LiScSe$_2$ (P3m1) | PBEsol | fixed-lattice dE_g/dT near 300 K: -0.039 meV/K | clamped-ion dielectric permittivity within GGA-PBEsol: 7.6 | static dielectric permittivity ε$_s$ from the PBEsol functional: 17.2 | PBEsol mean polar optical phonon energy: 37 meV
NbAuAl (P6$_3$/mmc) | PET-MAD, harmonic (on a structure that the potential relaxed and DFT didn't) | minimum optical mode frequency at Γ from a machine-learning force field (MLFF, imaginary modes negative): 63 1/cm | ML-potential frequency of the top Gamma-point phonon excluding the LO shift: 319 1/cm | phonon ω$_{min}$ over cell-doubling q (ML potential, < 0 if imaginary): 9 1/cm | wavenumber of the largest imaginary mode from a machine-learned force field (written as negative, 0 if absent): 0 1/cm | highest phonon wavenumber calculated with a machine-learning force field: 334 1/cm | mean phonon frequency ⟨ω⟩ (MLIP): 169 1/cm
SrAs (P$\bar{6}$2m) | r²SCAN | ion-clamped dielectric constant: 7.35
PbTe (P63/mmc) | r²SCAN+rVV10 | magnetic moment per atom: 0.00 μB/atom
LaMgIn (P$\bar{6}$2m) | r²SCAN | mass density: 5.37 g/cc | energy relative to the most stable decomposition products: -47 meV atom⁻¹ | energy of cohesion: 3.22 eV/atom | DOS(E$_F$): 0.14 per eV per atom
NaSrFeF$_6$ (P3) | r²SCAN+U | magnetic moment per atom: 0.00 μB/atom
BaGaSnH (P$\bar{3}$m1) | r²SCAN with spin-orbit coupling | energy separation between the valence-band maximum and the split-off band in r2SCAN: 0.368 eV | valence-band-edge spin splitting calculated with r²SCAN: 0.000 meV | r2SCAN-calculated Rashba SOC parameter α of the VB edge: 0.00 eV Å | conduction-band-edge spin splitting calculated with r²SCAN: 0.000 meV | Rashba parameter at the conduction band minimum (r2SCAN): 0.00 eV Å
ZnInSbTe (Pmn2$_1$) | r²SCAN+rVV10 with independent particles and HSE06's gap, at long wavelengths | long-wavelength birefringence in the independent-particle approximation: 0.075 | n(0) (IPA): 3.19